First-principles data

When Ag2 Br1 (space group Cmcm, orthorhombic) is calculated with rev-vdW-DF2, the atomic volume is 23.0 Å3/atom.
When TbPdAs (space group P63mc) is calculated with r2SCAN, the atomic volume is 19.9 Å3/atom.
We ran r2SCAN+rVV10 on Bi4CuNb6Te10 (space group I-43m) and found that its atomic volume is 23.9 Å3/atom.
We ran r2SCAN on O9 Rb2 Si4 (space group P-1, triclinic) and found that its atomic volume is 16.8 Å3/atom.
When BaMgPbSb (space group P-3m1) is calculated with optB86b-vdW, the atomic volume is 34.0 Å3/atom.
We ran HSE06 on ZrSnO3 (space group R-3) and found that its atomic volume is 19.6 Å3/atom.
When Al2 Ge1 Mg1 O6 (space group R3, rhombohedral) is calculated with r2SCAN+U, the atomic volume is 9.0 Å3/atom.
We ran r2SCAN on C2 Mo1 Zr1 (space group P6_3/mmc, hexagonal) and found that its atomic volume is 11.5 Å3/atom.